First-principles data

| Compound | Symmetry | Case | measured | Functional | Remark | Result |
|---|---|---|---|---|---|---|
| Sn4S3Se5 | Pm | - | - | PET-OMAD-S+D3(BJ) (machine-learned potential) | without LO-TO splitting | ω_max(Γ) 299 cm⁻¹ |
| palladium (Pd) | - | thin (101̄0)-oriented layer, film thickness ~9 Å | - | PBEsol | - | electronic density of states near the Fermi level (within about 0.2 eV) 1.674 states/eV per atom |
| HfZrS2Se2 | Cm | - | - | PBE+D3(BJ) | - | average interlayer spacing 5.904 angstrom |
| Si2CGe | P3m1 | N substituting for C (site 1 of 2), 1 in 8 | - | LAK | doubtful: it includes the strain energy of another functional's geometry | substitution energy 0.4 eV |
| TiNbGe₂ | #38 | Ag(Ti) defect, 25% Ag-doped | - | PBEsol | - | lattice parameter a 8.154 angstrom; unit-cell parameter b 2.957 angstrom; unit-cell parameter c 5.448 angstrom; avg. dopant–NN distance (12 neighbors) 2.877 angstrom; volumetric strain based on volume per atom 1.455 % |
| (110) NaLiSe surface | #216 | t_film = 13.8 Å | - | LDA | doubtful: the cells may differ in a second way, such as a distortion that only some of them made, so their differences needn't come from the stated change | valence band maximum below the vacuum level 4.5 eV |
| Mg₂Hf₂ZrTiO₁₀ | #8 | - | - | MACE-MPA-0 (machine-learned potential) | - | V/N 13 Å³/atom |
| 3R-gallium selenide | - | freestanding sheet, 3-layer | GaSe (phase not stated): ionisation energy = 5.4 eV | r2SCAN+rVV10 | doubtful | valence band maximum below the vacuum level 5.6 eV |
| ferroelectric LiNbO3 | R3c | (11-20) surface, 5.2 Å film | bulk LiNbO3 (trigonal, R3c): band gap = 4.2 eV (single crystal) | LDA | - | calculated band-gap energy 3.4 eV |
| diamond cubic Si | Fd-3m | (111) surface, 19.0 Å film, hydrogen-capped | - | PET-OMat-S (machine-learned potential) | - | surface formation energy with respect to the bulk and H₂ molecules 0.061 J/m2 |
| (112̄0) Ag₂BrI surface | #160 | t_film = 6.7 Å | - | HSE06@PBE | - | calculated band-gap energy 3.0 eV |
| titanium disilicide (TiSi₂) | - | thin (001)-oriented layer, approximately 8 Å thick, with Nb on the outermost Ti sites | - | PBEsol | - | WF 4.1 eV |